Computed values

Crystal & Case & Theory & Remark & Result \\
\hline
aqueous equilibrium [Ga(H2O)6]³⁺ + C6H5O7³⁻ ⇌ [Ga(C6H5O7)(H2O)3] + 3 H2O & ligand, in any protonation state: citrate & ωB97M-V/C-PCM//B3LYP-D4 with no outer waters & the same calculation in ωB97M-V/SMD missed its lab check & log stability constant (log₁₀ K) at 25 °C 55.0 \\
otherwise uncovered (001) face of silicon in its 2×1 reconstruction & band of the Ge-Cl stretch of Cl bonded to Ge (one mode per cell) at the reacting site before the step H* + Cl* → HCl(g) (at neighbouring atoms of two dimers in one row (Si-H and Ge-Cl)), slab model with a cell area of 2.4 nm² & DFT (PBEsol) & - & harmonic frequency ω 365 1/cm \\